{"formula": "D022 titanium trialuminide", "sg": "I4/mmm", "case": "Ba at infinite dilution", "xc": "r²SCAN", "solution energy of Ba [eV]": 4.01, "heat of solution of barium at its solubility limit [eV]": 4.67, "misfit volume of Ba [Å3]": 28.4}